Calculated properties

IGZO (ZnInGaO4) (space group R3m), S substituting for O (S_O), on the 3a site with 1 Ga + 3 Zn neighbours at a mean 1.98 Å
functional: DFT-HSE06
r_min(S–O), charge state q = +6: 1.53 Å
displacement of S from the lattice site in charge state +6: 1.88 Å
r_min(S–Zn), charge state q = 0: 2.23 Å
displacement of S from the lattice site in charge state 0: 0.20 Å

wurtzite beryllium monoxide, S substituting for O (S_O)
functional: DD-RSH-CAM
r_min(S–O), charge state q = +4: 1.63 Å
displacement of S from the lattice site in charge state +4: 0.76 Å
r_min(S–O), charge state q = +2: 1.71 Å
displacement of S from the lattice site in charge state +2: 0.32 Å
r_min(S–Be), charge state q = 0: 1.92 Å
displacement of S from the lattice site in charge state 0: 0.02 Å

bixbyite indium sesquioxide, S substituting for O (S_O)
functional: DD-RSH-CAM
r_min(S–O), charge state q = +6: 1.48 Å
displacement of S from the lattice site in charge state +6: 1.94 Å
r_min(S–O), charge state q = +4: 1.56 Å
displacement of S from the lattice site in charge state +4: 1.91 Å
r_min(S–O), charge state q = +2: 1.63 Å
displacement of S from the lattice site in charge state +2: 0.98 Å

α-Al2O3 (space group R-3c), S on O's site
functional: DD-RSH-CAM
r_min(S–O), charge state q = +4: 1.58 Å
displacement of S from the lattice site in charge state +4: 1.29 Å
r_min(S–O), charge state q = +2: 1.68 Å
displacement of S from the lattice site in charge state +2: 0.41 Å
r_min(S–Al), charge state q = 0: 2.10 Å
displacement of S from the lattice site in charge state 0: 0.12 Å

anatase titanium(IV) oxide, S substituting for O (S_O)
functional: DFT-HSE06
remark: this charge state isn't settled
r_min(S–O), charge state q = +6: 1.54 Å
displacement of S from the lattice site in charge state +6: 2.02 Å
r_min(S–Ti), charge state q = 0: 2.27 Å
displacement of S from the lattice site in charge state 0: 0.67 Å

ferroelectric lithium metaniobate (space group R3c), S substituting for O (S_O)
functional: DFT-HSE06
r_min(S–O), charge state q = +6: 1.55 Å
displacement of S from the lattice site in charge state +6: 2.22 Å
r_min(S–O), charge state q = +2: 1.67 Å
displacement of S from the lattice site in charge state +2: 0.71 Å
r_min(S–Li), charge state q = 0: 2.21 Å
displacement of S from the lattice site in charge state 0: 0.35 Å

hexagonal germanium oxide, S substituting for O (S_O)
functional: DFT-r2SCAN
remark: this charge state isn't settled
r_min(S–O), charge state q = +4: 1.64 Å
displacement of S from the lattice site in charge state +4: 2.25 Å
r_min(S–O), charge state q = +3: 1.55 Å
displacement of S from the lattice site in charge state +3: 1.37 Å
r_min(S–Ge), charge state q = +1: 2.26 Å
displacement of S from the lattice site in charge state +1: 0.61 Å

rutile tin(IV) oxide, S substituting for O (S_O)
functional: DFT-r2SCAN
r_min(S–O), charge state q = +6: 1.53 Å
displacement of S from the lattice site in charge state +6: 1.74 Å
r_min(S–O), charge state q = +4: 1.62 Å
displacement of S from the lattice site in charge state +4: 1.44 Å
r_min(S–Sn), charge state q = 0: 2.29 Å
displacement of S from the lattice site in charge state 0: 0.48 Å

ferroelectric lithium metatantalate, S substituting for O (S_O)
functional: DFT-HSE06
r_min(S–O), charge state q = +4: 1.60 Å
displacement of S from the lattice site in charge state +4: 1.46 Å
r_min(S–O), charge state q = +2: 1.67 Å
displacement of S from the lattice site in charge state +2: 0.76 Å
r_min(S–Li), charge state q = 0: 2.19 Å
displacement of S from the lattice site in charge state 0: 0.39 Å